Calculated properties

cubic ZnSe, Pb substitutional on Zn, charge 0, atom: Se with 3 Zn at 2.43 Å and 1 Pb at 2.85 Å, 2.9 Å from the defect | r2SCAN ΔSCF (remark: such values missed their lab check, which had only other elements) | Se 3d binding energy shift with respect to the pristine bulk: -0.42 eV | initial-state contribution to the Se 3d core-level shift relative to the perfect crystal: -0.28 eV | ΔEB(Se 3d) due to final-state effects (vs. the pristine host): -0.14 eV